At the r2SCAN with spin–orbit coupling level, half-Heusler TiPdSn in F-43m, no. 216 (remark: The undoped crystal's own electrons and holes change the coefficient by 10 μV/K or more up to 10¹⁹ per cm³ at 600 K and up to 10²⁰ at 900 K, and the second set's often at heavier doping and lower temperature too. Those values, of which some even have their sign reversed, hang on the gap, and on giving electrons and holes the same relaxation time. HSE06 gives these bands a gap of 0.71 eV) shows a σ/τ (undoped, 300 K) of 0.00018 ×10¹⁸ per Ω m s, a σ/τ (undoped, 600 K) of 0.083 ×10¹⁸ per Ω m s and a σ/τ (undoped, 900 K) of 0.83 ×10¹⁸ per Ω m s.
According to r2SCAN+rVV10 and r2SCAN, MgGa2TeSe3 in P1, no. 1 (remark: signs depend on the cell's orientation) has a piezoelectric stress coefficient e11 of -0.06 C/m2, a piezoelectric stress coefficient e12 of 0.00 C/m2, a piezoelectric stress coefficient e13 of -0.03 C/m2, a piezoelectric stress coefficient e14 of 0.09 C/m2, a piezoelectric stress coefficient e15 of 0.01 C/m2 and a piezoelectric stress coefficient e16 of -0.01 C/m2.
According to DFT-r2SCAN, SrNp2F12 in I4/mcm has a square root of the per-axis mean-square displacement (MSD) of Sr at 298 K of 0.099 Å, a square root of the per-axis mean-square displacement (MSD) of Np at 298 K of 0.097 Å and a square root of the per-axis mean-square displacement (MSD) of F at 298 K of 0.146 Å.
According to DFT-r2SCAN, Ca7H12Cl2 in P-6, no. 174 (at 300 K) has a Λ_median of heat-carrying phonons of 26 nm, a median heat-carrier speed of 3.4 km/s and a median τ of heat-carrying phonons of 8.4 ps.